We ran SCAN on Ga3AlPAs3 in Pmm2 (+3% uniaxial strain along [100]) and found that its atomic volume is 22.5 Å³/atom.
We ran PET-OMat-S (machine-learned potential) on AlB6N7 in R3 and found that its lowest q = 0 optical phonon frequency ν_opt (minus sign if imaginary) is 195.8 cm⁻¹.
When Ge2N3P in P21 is calculated with G0W0+BSE, the median energy of optical transitions is 5.332 eV.
When Co8Fe4GeSi3 in Pm-3m is calculated with r2SCAN, the near-Fermi-level density of states (DOS, window half-width ≈ 0.4 eV) is 0.310 states/eV per atom, the spin polarisation near the Fermi level is -4.63 % and the highest spin magnetic moment among all atomic sites is 3.103 μB.